Q: What does DFT (r2SCAN) give for Ge5SiN8 (Pm)?
A: The theoretical band gap Eg is 3.01 eV.

Task: estimate the GW (G0W0 from PBE) result for tetragonal Hf3 O8 Si1 (P-4m2).
Answer: theoretical band gap Eg 3.24 eV

Task: estimate the hybrid DFT (HSE06) result for monoclinic N2 O1 Zr2 (Cc).
Answer: theoretical band gap Eg 3.17 eV

Task: estimate the DFT (r2SCAN) result for tetragonal In2 Lu1 Pt1 (P4/mmm).
Answer: theoretical band gap Eg 0.00 eV